a-InZnO (In:Zn = 1:5), In atom (bonded to 5 O; 3.68 Å from the defect) at an O vacancy holding one H (charge +1; as H on metal; the missing O was bonded to 4 Zn; nearest metals Zn at 1.9 Å, Zn at 2.0 Å, Zn at 2.1 Å, Zn at 3.1 Å and Zn at 3.1 Å) by r2SCAN meta-GGA (remark: not checked against measurements; a learned potential made the glass; without the cell's charged background, about 0.2 eV higher per unit of positive charge; with the core hole its sign may differ) -> initial-state In 1s core-level binding energy shift relative to the In average in the defect-free film 0.12 eV, In 1s binding energy shift in the initial-state approximation, relative to the same atom without the defect -0.14 eV
Si-terminated PtSi(011) with one Pt atom 1.0 Å below the surface replaced by Nb, crystal axes b, a, c in order of increasing length by RPBE on rescaled rev-vdW-DF2 geometries (remark: the same calculation in rev-vdW-DF2 missed its lab check on pure metals) -> substitution energy E_sub (Nb on the Pt site, elemental solid reference states) 1.23 eV, segregation energy E_seg with respect to the same type of site at a depth of 4.0 Å (negative if this site is favoured) 0.40 eV
the aqueous equilibrium [ReO3(OH)(H2O)] + C3H4O4 ⇌ [ReO3(C3H3O4)(H2O)2], ligand, in any protonation state: malonate by DLPNO-CCSD(T)/CBS//B3LYP-D4 plus ωB97M-V/SMD solvation with no outer waters (remark: not checked against measurements, and ωB97M-V/SMD's mean absolute error on binding constants is 9.3 log units) -> log Keq at 25 °C -3.4
SiHI2* → SiHI* + I* on Si-terminated HfSi(210) (b < c < a) by rev-vdW-DF2 -> length of the breaking I-Si bond in the transition state 4.08 Å, magnitude of the imaginary frequency at the transition state in the rigid-slab approximation 19 cm⁻¹, q_ads(TS), net Bader charge -0.95 e, zero-point energy correction to the forward activation energy 0.00 eV